NiK$_{2}$C$_{2}$ (space group P$\bar{3}$m1) / HSE06 / calculated smallest direct band-gap energy E$_{g}$,dir 1.12 eV
Ru2AlSi (space group Fm-3m) / r2SCAN / ρ$_{calc}$ 8.45 g/cm3 / E$_{coh}$ 5.97 eV atom⁻¹ / D(E$_{F}$) 0.40 per eV per atom
Cs2O2 (space group Immm) / HSE06 / high-frequency dielectric constant 2.76 / lowest Γ-point optical vibrational wavenumber 65 cm^-1 / highest optical phonon frequency for q → 0 including the nonanalytic term 874 cm^-1
AlMgGe (space group P4/nmm) / r2SCAN / width of the energy window where the principal components of Re ε differ in sign 0.00 eV / C* 17 / CIELAB lightness 73 / red–green coordinate a* 7 / color coordinate b* -16 / lowest principal plasma energy 5.01 eV
TmPt2B (space group P6222) / r2SCAN (remark: 4f moments left out) / net spin moment 0.00 μB per atom
WTlO$_{3}$ (space group Pm$\bar{3}$m) / r2SCAN / average volume per atom 12.7 Å^3/atom
SiS2-type BeI$_{2}$ / r²SCAN+rVV10 / averaged effective mass of the heavier carrier type (electron or hole) 1.96 m_0 / heavier-to-lighter carrier mean effective mass ratio 2.19
Au$_{2}$CaGe$_{2}$ (space group I4/mmm), compare: mixture / RPBE against the same mixture / RPBE reaction energy for formation from the competing phases 28 meV atom⁻¹
NaPdH (space group P4/mmm) / phonons alone in PBEsol, at 300 K / electron mean free path λ (300 K) 34.6 nm
alpha-BeO, temperature: 300, bands: hse06, carriers: holes, doping: 19 / AMSET (r²SCAN's bands fitted to HSE06's, with spin-orbit coupling) / AMSET-predicted Seebeck coefficient α at n$_{h}$ = 10¹⁹ cm⁻³ and T = 300 K 447 uV/K
Li5HgBi (space group R3m) / r2SCAN / net spin moment 0.00 μB per atom
rock-salt CaSe (space group Fm-3m) / r2SCAN / electron band mass 0.41 m_0